compound & space group & case & experimental value & functional & remark & result \\
\hline
Ti3MoSi3Ge & Pmm2 & - & - & r2SCAN meta-GGA & - & density of states within about 0.2 eV of the Fermi level 0.496 states/eV per atom \\
NiCo$_5$ & No. 10 & - & - & DFT (PBEsol) & - & density of states within about 0.2 eV of the Fermi level 1.095 states/eV per atom; spin polarisation near the Fermi level -72.40 %; largest spin moment on one atom 1.651 μB \\
RhRu$_2$ & No. 164 & - & - & DFT (PBEsol) & - & density of states within about 0.2 eV of the Fermi level 0.977 states/eV per atom; Drude plasma energy (mean over directions) 7.622 eV; Drude plasma energy (in the basal plane) 7.962 eV; Drude plasma energy (along c) 6.890 eV; resistivity times mean free path, ρλ (mean over directions) 5.020 10⁻¹⁶ Ω m²; resistivity times mean free path, ρλ (in the basal plane) 4.581 10⁻¹⁶ Ω m² \\
rock-salt SnAs & Fm-3m & - & - & DFT (PBE) & doubtful & density of states within about 0.2 eV of the Fermi level 0.332 states/eV per atom \\
TlInBi2 & P4/mmm & - & - & rSCAN & doubtful: the k-mesh, or the interpolation on it, may be too coarse & density of states within about 0.2 eV of the Fermi level 0.467 states/eV per atom; mean Fermi velocity 6.857 10⁵ m/s \\
zirconium cobalt hydride & No. 63 & in the ferromagnetic phase & - & r2SCAN meta-GGA & - & density of states within about 0.2 eV of the Fermi level 0.311 states/eV per atom; spin polarisation near the Fermi level -52.31 %; largest spin moment on one atom 1.093 μB \\
vanadium nitride & No. 187 & lattice fixed to that of WN & - & r2SCAN meta-GGA & doubtful & density of states within about 0.2 eV of the Fermi level 0.116 states/eV per atom \\
NiCuZn2 & Pmmm & - & - & r2SCAN meta-GGA & - & density of states within about 0.2 eV of the Fermi level 0.377 states/eV per atom; mean Fermi velocity 6.980 10⁵ m/s \\
Cu$_3$Ir & No. 65 & - & - & DFT (PBE) & - & density of states within about 0.2 eV of the Fermi level 0.669 states/eV per atom; mean Fermi velocity 3.920 10⁵ m/s \\
iron(II) iodide & - & two-dimensional crystal & - & DFT (PBE) & - & density of states within about 0.2 eV of the Fermi level 1.100 states/eV per atom; spin polarisation near the Fermi level -99.95 %; largest spin moment on one atom 3.451 μB \\
MnRuLa$_2$O$_6$ & No. 225 & - & - & WC & - & density of states within about 0.2 eV of the Fermi level 0.287 states/eV per atom; spin polarisation near the Fermi level -21.17 %; largest spin moment on one atom 2.531 μB \\
Al$_2$Ga & No. 139 & - & - & DFT-LDA & doubtful & density of states within about 0.2 eV of the Fermi level 0.361 states/eV per atom \\
Nb2V2CN3 & Cmmm & - & - & DFT (PBE) & - & density of states within about 0.2 eV of the Fermi level 0.572 states/eV per atom \\
MgSnO2 & P3m1 & on the lattice of MgZnO2 & - & DFT-LDA & - & density of states within about 0.2 eV of the Fermi level 0.032 states/eV per atom \\
FeNi & No. 12 & - & Fe0.5Ni0.5 (alloy, Fm-3m): ordered moment = 2.6 μB (for Fe, neutron diffraction and magnetometry) & vdW-DF-C09 & - & density of states within about 0.2 eV of the Fermi level 0.878 states/eV per atom; mean Fermi velocity 3.017 10⁵ m/s; spin polarisation near the Fermi level -61.68 %; largest spin moment on one atom 2.590 μB \\
Nb$_2$PAs & No. 187 & lattice fixed to that of Cr$_2$PAs & - & DFT (PBE) & - & density of states within about 0.2 eV of the Fermi level 0.496 states/eV per atom; mean Fermi velocity 5.483 10⁵ m/s \\
ReTiNb$_2$ & No. 10 & -2.4% (001) biaxial strain & - & DFT (PBE) & - & density of states within about 0.2 eV of the Fermi level 1.077 states/eV per atom; energy relative to the unstrained cell 16.51 meV/atom; mean in-plane stress, positive in tension -6.111 GPa \\
TlLa$_3$ & No. 221 & - & - & DFT (PBE) & - & density of states within about 0.2 eV of the Fermi level 1.498 states/eV per atom; mean Fermi velocity 2.751 10⁵ m/s \\
Sn$_3$Se$_4$Te$_2$ & No. 164 & - & - & DFT-LDA & - & density of states within about 0.2 eV of the Fermi level 0.291 states/eV per atom \\
ZnHgAsBr & No. 160 & lattice fixed to that of CdZnAsBr & - & DFT-LDA & - & density of states within about 0.2 eV of the Fermi level 0.141 states/eV per atom \\
cubic Laves phase Co$_2$Sc & - & - & - & PBE+rVV10L & - & density of states within about 0.2 eV of the Fermi level 1.116 states/eV per atom; spin polarisation near the Fermi level -49.50 %; largest spin moment on one atom 1.103 μB \\
Mo$_3$Ta$_3$C$_2$N & No. 143 & - & - & r2SCAN meta-GGA & - & density of states within about 0.2 eV of the Fermi level 0.407 states/eV per atom \\
Nb$_5$Te$_4$ & No. 87 & lattice fixed to that of Nb$_5$Se$_4$ & - & r2SCAN+rVV10 & - & density of states within about 0.2 eV of the Fermi level 0.528 states/eV per atom \\
L12 ZnCu$_3$ & - & - & - & DFT (PBEsol) & doubtful & density of states within about 0.2 eV of the Fermi level 0.282 states/eV per atom \\
InPdAu & No. 194 & lattice fixed to that of AuCuIn & - & LDA (VWN) & - & density of states within about 0.2 eV of the Fermi level 0.315 states/eV per atom \\
Rh$_3$Pd & No. 221 & - & - & r2SCAN meta-GGA & - & density of states within about 0.2 eV of the Fermi level 1.772 states/eV per atom \\
VMoS$_3$Se & No. 156 & -1.2% (0001) biaxial strain & - & DFT-LDA & - & density of states within about 0.2 eV of the Fermi level 0.525 states/eV per atom; largest spin moment on one atom 0.000 μB \\
Nb$_3$Ta$_3$C$_4$ & No. 156 & lattice fixed to that of Hf$_3$Nb$_3$C$_4$ & - & rev-vdW-DF2 & doubtful: the average over energy may be far from the value at the Fermi level itself, and can even change the other way & density of states within about 0.2 eV of the Fermi level 0.677 states/eV per atom \\
B2 PtMn & Pm-3m & - & - & WC & not the ground state; doubtful & density of states within about 0.2 eV of the Fermi level 0.659 states/eV per atom; mean Fermi velocity 4.703 10⁵ m/s; spin polarisation near the Fermi level -48.53 % \\
GaMnNi$_2$ & No. 225 & - & ordered moment = 3.05 μB (for Mn, 220 K, powder neutron diffraction) & r2SCAN meta-GGA & - & density of states within about 0.2 eV of the Fermi level 0.695 states/eV per atom; mean Fermi velocity 4.253 10⁵ m/s; spin polarisation near the Fermi level -50.16 %; largest spin moment on one atom 3.748 μB \\
B2 ruthenium aluminide & - & +1% (111) biaxial strain & - & r2SCAN meta-GGA & - & density of states within about 0.2 eV of the Fermi level 0.779 states/eV per atom; mean Fermi velocity 5.661 10⁵ m/s; energy relative to the unstrained cell 3.591 meV/atom; mean in-plane stress, positive in tension 4.352 GPa \\
Cu2In & Amm2 & on the lattice of Ag2In & - & vdW-DF & - & density of states within about 0.2 eV of the Fermi level 0.390 states/eV per atom \\